DFT results

Calculations on InAlP$_{2}$ (space group P-4m2) in which Be replaces 3.12% of the Al atoms (3.4×10²⁰ cm⁻³) (ordered alloy, periodically repeated neutral dopants, lattice constants fixed at the undoped r2SCAN values, no SOC) with DFT-r2SCAN (remark: not checked against measurements) yield an ε$_{v}$ − ε$_{F}$ of 0.149 eV and an E$_{C}$ − E$_{F}$ of 2.054 eV.
Calculations on heavily doped AlAs (F-43m) with 1.56% substitution of Al by Mg ([Mg] = 3.4×10²⁰ cm⁻³) (periodically repeated neutral dopants, lattice constants fixed at the undoped r2SCAN values, no SOC) with TASK on r2SCAN geometries (remark: not checked against measurements) yield a Fermi level depth below the valence band maximum (undoped host, rigid-band approximation, same hole concentration) of 0.091 eV and a density of states at the Fermi energy for a rigid-band model of the pristine host with equal hole density of 5.6e+21 per eV per cm³.
Calculations on GaAlAs$_{2}$ in the P-4m2 structure with 12.5% Mg occupancy of the Al sublattice (1.4×10²¹ cm⁻³) (ordered alloy, periodically repeated neutral dopants, lattice constants fixed at the undoped r2SCAN values, no SOC) with LAK on r2SCAN geometries (remark: not checked against measurements) yield a Fermi level depth below the valence band maximum (undoped host, rigid-band approximation, same hole concentration) of 0.285 eV and a density of states at the Fermi energy for a rigid-band model of the pristine host with equal hole density of 7.7e+21 per eV per cm³.
With HSE06 on r2SCAN geometries, we obtain for cubic BN (F-43m) with a 6.25% Mg fraction on the B sublattice (5.3×10²¹ cm⁻³) (periodically repeated neutral dopants, lattice constants fixed at the undoped r2SCAN values, no SOC) (remark: not checked against measurements) a Fermi level depth below the valence band maximum (undoped host, rigid-band approximation, same hole concentration) of 0.521 eV and a density of states at the Fermi energy for a rigid-band model of the pristine host with equal hole density of 1.6e+22 per eV per cm³.
With HSE06 on r2SCAN geometries, we obtain for heavily doped SiGe (F-43m) with 3.12% substitution of Ge by Zn ([Zn] = 7.3×10²⁰ cm⁻³) (ordered alloy, periodically repeated neutral dopants, lattice constants fixed at the undoped r2SCAN values, no SOC) (remark: not checked against measurements) a distance of E$_{F}$ below the VB edge (undoped host, equal number of holes, jellium countercharge) of 0.454 eV.
With TASK on r2SCAN geometries, we obtain for heavily doped ZnTe (F-43m) with 3.12% substitution of Zn by Li ([Li] = 5.6×10²⁰ cm⁻³) (neutral dopants in a periodic supercell, lattice constants fixed at the undoped r2SCAN+rVV10 values, without SOC) (remark: not checked against measurements) a distance of E$_{F}$ below the VB edge (undoped host, equal number of holes, jellium countercharge) of 0.164 eV.
With LAK on r2SCAN+rVV10 geometries, we obtain for γ-InSe (R3m) with 6.25 at.% of the Se sublattice occupied by As (1.1×10^21 cm^-3) (3D bulk layered phase, charge-neutral ordered dopants, site bonded to 3 In, lower half of its layer along z, undoped r2SCAN+rVV10 cell, 3m dopant site, no spin-orbit) (remark: not checked against measurements; another form is close in energy, and other methods may prefer it) a Fermi level depth below the valence band maximum (undoped host, rigid-band approximation, same hole concentration) of 0.462 eV and a density of states at the Fermi energy for a rigid-band model of the pristine host with equal hole density of 4.1e+21 per eV per cm³.
Calculations on SiGe (F-43m) with Zn on 1.56% of the Si sites (3.7×10²⁰ cm⁻³) (ordered alloy, periodic array of neutral dopants, at the undoped r2SCAN lattice, no spin-orbit coupling) with DFT-r2SCAN (remark: not checked against measurements) yield a Fermi level depth below the valence band maximum (undoped host, rigid-band approximation, same hole concentration) of 0.296 eV and a density of states at the Fermi energy for a rigid-band model of the pristine host with equal hole density of 4e+21 per eV per cm³.
With DFT-r2SCAN, we obtain for heavily doped BAs (F-43m) with 1.56% substitution of B by Be ([Be] = 5.7×10²⁰ cm⁻³) (periodically repeated neutral dopants, lattice constants fixed at the undoped r2SCAN values, no SOC) (remark: not checked against measurements) a Fermi level depth below the valence band maximum (undoped host, rigid-band approximation, same hole concentration) of 0.252 eV and a density of states at the Fermi energy for a rigid-band model of the pristine host with equal hole density of 3.5e+21 per eV per cm³.
With LAK on r2SCAN geometries, we obtain for heavily doped AlSb (F-43m) with 1.56% substitution of Al by Mg ([Mg] = 2.7×10²⁰ cm⁻³) (neutral dopants in a periodic supercell, lattice constants fixed at the undoped r2SCAN+rVV10 values, without SOC) (remark: not checked against measurements) an ε$_{v}$ − ε$_{F}$ of 0.108 eV and an E$_{C}$ − E$_{F}$ of 1.727 eV.
Calculations on Be-doped Ge (Fd-3m, 6.8×10²⁰ cm⁻³, 1.56 at.% substitutional Be) (periodically repeated neutral dopants, lattice constants fixed at the undoped r2SCAN values, no SOC, L-point conduction band edge) with LAK on r2SCAN geometries (remark: not checked against measurements) yield an ε$_{v}$ − ε$_{F}$ of 0.473 eV and an E$_{C}$ − E$_{F}$ of 1.168 eV.
Calculations on heavily doped ZnTe (F-43m) with 3.12% substitution of Zn by Na ([Na] = 5.6×10²⁰ cm⁻³) (neutral dopants in a periodic supercell, lattice constants fixed at the undoped r2SCAN+rVV10 values, without SOC) with LAK on r2SCAN geometries (remark: not checked against measurements) yield an ε$_{v}$ − ε$_{F}$ of 0.145 eV and an E$_{C}$ − E$_{F}$ of 2.260 eV.
Calculations on F-43m GaSb with [Be_Ga] = 1.1×10²¹ cm⁻³ (6.25% of Ga sites) (neutral dopants in a periodic supercell, lattice constants fixed at the undoped r2SCAN+rVV10 values, without SOC) with DFT-r2SCAN (remark: not checked against measurements) yield a distance of E$_{F}$ below the VB edge (undoped host, equal number of holes, jellium countercharge) of 0.385 eV.
Calculations on heavily doped GaP (F-43m) with 1.56% substitution of Ga by Be ([Be] = 3.9×10²⁰ cm⁻³) (periodically repeated neutral dopants, lattice constants fixed at the undoped r2SCAN values, no SOC) with DFT-r2SCAN (remark: not checked against measurements) yield an ε$_{v}$ − ε$_{F}$ of 0.136 eV and an E$_{C}$ − E$_{F}$ of 1.983 eV.
Calculations on GaAlAs2 (P-4m2) with Cd on 6.25% of the Al sites (6.8×10²⁰ cm⁻³) (ordered alloy, periodic array of neutral dopants, at the undoped r2SCAN lattice, no spin-orbit coupling) with DFT-r2SCAN (remark: not checked against measurements) yield a distance of E$_{F}$ below the VB edge (undoped host, equal number of holes, jellium countercharge) of 0.185 eV.
Calculations on heavily doped ZnTe (F-43m) with 3.12% substitution of Te by As ([As] = 5.6×10²⁰ cm⁻³) (neutral dopants in a periodic supercell, lattice constants fixed at the undoped r2SCAN+rVV10 values, without SOC) with TASK on r2SCAN geometries (remark: not checked against measurements) yield a distance of E$_{F}$ below the VB edge (undoped host, equal number of holes, jellium countercharge) of 0.164 eV.